Calculated properties

formula & case & method & remark & core-level Hf 4f7/2 binding-energy shift (relative to the substrate's own line) [eV] \\
\hline
HfO₂(001) (monoclinic, hydroxylated, bridging OH at 7.6 nm⁻²) & Hf atom (in C7H11HfN; bonded to N and 5 C, and to 3 O of the surface) of the adsorbed product of the step O-H* + O-Hf(C5H5)(NMe2)2* → (O)2Hf(C5H5)(NMe2)* + HNMe2 (earlier: HfCp(NMe2)3 binds at O-H and loses NMe2 as HNMe2), at a coverage of 0.95/nm² & HSE06 ΔSCF on r2SCAN+rVV10 geometries & its lab check passed, but had no case like this; the product may have lower forms; less sure for a transition metal in a compound & -0.06 \\